First-principles data

[RPBE] MnZnS2 (space group Cm) (remark: doubtful: it includes the strain energy of another functional's geometry): ΔEf = -0.67 eV per atom
[optB88-vdW] PbGeC2 (space group P-4m2): ΔEf = 0.99 eV per atom
[PBEsol] AgCu5Pb2 (space group Amm2): ΔEf = 0.22 eV per atom
[PET-OMAD-S+D3(BJ) (machine-learned potential)] Lu2CaS4 (space group Fd-3m): ΔEf = -2.01 eV per atom